LiBe$_{2}$CrO$_{4}$ (space group No. 156) by r²SCAN+U → volume 8.1 A^3/atom
Sc6NpO12 (space group R-3) by PBEsol → volume 11.6 A^3/atom
Cr$_{2}$V$_{3}$Se$_{6}$ (space group No. 149) by r2SCAN (remark: the magnetic order is undecided) → total magnetic moment per atom 0.27 μB per atom
Na$_{2}$AgLuCl$_{6}$ (space group No. 14) by r2SCAN → mass density 3.72 g/cm³, energy above the convex hull of competing phases 5 meV atom⁻¹, crystal binding energy relative to isolated atoms 3.71 eV/atom
Ag$_{3}$Cr$_{2}$F$_{12}$ (space group No. 147), transition: Curie by PBE+U linear response → linear-response Curie–Weiss temperature Θ$_{CW}$ -204 K, linear-response magnon bandwidth W 185 meV, D$_{sw}$ (linear response) 616 meV Å²
KSi2N3 (space group Cmc21) by r2SCAN → B$_{0}$ 200 GPa
AgFeO$_{2}$ (space group No. 33) by PBE → formation energy per atom -0.82 eV/atom
LuVO$_{3}$ perovskite by r²SCAN+U → mass density 8.31 g/cm³, energy above the convex hull of competing phases -25 meV atom⁻¹